Simulation summary

r2SCAN+rVV10 gives AlHMe2 adsorbed on bare NiAl(110) (associative (non-dissociative) adsorption at 1.08 nm⁻²) (remark: partly dissociated, with a bond stretched by over 18%) a min. d(Al–Ni), adsorbate Al to surface Ni of 2.52 angstrom, a min. d(H–Ni), adsorbate H to surface Ni of 1.52 angstrom, a largest Al-H bond length change upon adsorption of 0.330 angstrom and a largest Al-C bond length change upon adsorption of 0.032 angstrom.